compound & space group & system & method & remark & log10 permeability in atoms/(m·s) at 100 °C & log10 permeability in atoms/(m·s) at 400 °C & log10 permeability in atoms/(m·s) at 800 °C \\
\hline
hexagonal Ti3SiC2 & P63/mmc, No. 194 & migration of the O interstitial, stable site: O in place of C, C pushed out, fastest path inside the (001) plane, 1 bar partial pressure of O2, dilute, no compound forming & r2SCAN+rVV10 + harmonic transition-state theory on rescaled r2SCAN geometries and vibrations & not checked against measurements; the lowest interstitial has a host atom off its site, which may take a high barrier to reach; reaching this path from the most stable site may cost more; beyond the dilute limit, so only a formal value & 39.1 & 29.6 & 25.3 \\